DFT results

[DD-PBE0 on HSE06 geometries] aluminum nitride, vacancy-Zr pair (V_Al–Zr_Al), charge +1, spin 3/2, about Cs symmetry, nucleus: Al with 4 N at 1.87 to 1.88 Å, 1.87 Å from the atom with the most spin, mean of 2 alike (remark: the ground state is unsure; the sign means little, as η is near 1): quadrupole coupling constant CQ(²⁷Al) = -2.44 MHz